First-principles data

Q: What does r²SCAN give for S substituting for Al at the coincidence interface of Al3Sc(111) with N-terminated wurtzite AlN(000-1) (optimal segregation site, A = 1.16 nm² per solute, coincidence lattice of 4:13 surface meshes, azimuthal rotation 13.9°, AlN strained by 3.2% and 3.2%) (remark: an idealized interface, with no sites tried inside the AlN)?
A: The solute-to-nearest-Al distance for the S solute is 2.40 angstrom, the solute-to-nearest-Sc distance for the S solute is 2.46 angstrom, the solute-to-nearest-N distance for the S solute is 3.04 angstrom, the Bader charge of solute S is -1.67 e and the Voronoi volume of the S solute is 17.8 Å^3.